Task: estimate the r²SCAN+rVV10 result for HgGaIO6 (space group P-31c).
Answer: bulk elastic modulus 129 GPa

Task: estimate the r2SCAN meta-GGA result for Y6Ge4SiTe (space group Cmcm).
Answer: average surface energy of the equilibrium crystal shape 0.40 J m-2, percentage area of the main crystallographic form in the equilibrium habit 70 %, Wulff shape flatness 4.55, elongation of the crystal's equilibrium form 1.14, sphericity of the equilibrium crystal shape 0.62 and ΔEf (5 nm particle) -0.941 eV atom⁻¹